gas-phase dissociation V(OMe)4⁺ → V(OMe)3 + OCH3⁺ (rearranged) by ωB97M-V//ωB97X-D3(BJ) (remark: not checked against measurements) => ΔE_diss(0 K) 3.45 eV
gas-phase dissociation OsCp2⁺ → OsCp⁺ + Cp by ωB97M-V//ωB97X-D3(BJ) (remark: not checked against measurements) => ΔE_diss(0 K) 5.98 eV